Simulation summary

Co3W2TaP3 (Amm2, orthorhombic) was studied in DFT-PBE, where its D_calc equals 12.11 g/cc, its formation energy ΔE_cp relative to the most competing phases equals 26 meV atom⁻¹, its energy of cohesion equals 6.15 eV atom⁻¹ and its electronic DOS g(E_F) equals 0.77 per eV per atom.
Within DFT-r2SCAN, WBaK2O5 (Imm2, orthorhombic) is found to have a D_calc of 5.35 g/cc, a formation energy ΔE_cp relative to the most competing phases of 10 meV atom⁻¹ and an energy of cohesion of 5.36 eV atom⁻¹.
Within DFT-r2SCAN, LaMo2Al4 (I4/mmm) is found to have a shear elastic modulus of 75.8 GPa and a Young modulus of 190 GPa.
Within r2SCAN+rVV10, K2LaIO6 (Fm-3m) is found to have a cell volume per atom of 15 Å³ per atom.
half-Heusler BiMgLi (F-43m, cubic) was studied in DFT-PBE, where its cell volume per atom equals 26 Å³ per atom.
Within DFT-PBEsol, Eu2BeZnSi2 (Pmmn) is found to have an energy to promote an f electron to empty band states (Hubbard-I limit) of 0.0 eV.
Within DFT-r2SCAN, potassium phosphide (P-3c1, trigonal) is found to have an ε_elec from r2SCAN of 5.97.
ScNiAs (R3m) (no spin) was studied in DFT-r2SCAN, where its cell volume per atom equals 16 Å³ per atom.
Within DFT-r2SCAN, Cr2UB6 (Immm, orthorhombic) is found to have a D_calc of 8.35 g/cc, a formation energy ΔE_cp relative to the most competing phases of -57 meV atom⁻¹, an energy of cohesion of 6.07 eV atom⁻¹ and an electronic DOS g(E_F) of 0.37 per eV per atom.
NaRb2AsBr6 (Fm-3m, cubic) was studied in r2SCAN+rVV10, where its formation enthalpy equals -1.3 eV atom⁻¹.
Within DFT-r2SCAN, Ru3Na6O10 (C2, monoclinic) is found to have a D_calc of 4.36 g/cc and an energy of cohesion of 4.34 eV atom⁻¹.
NiMnO5S (C2/m, monoclinic) was studied in DFT-r2SCAN, where its cell volume per atom equals 13 Å³ per atom.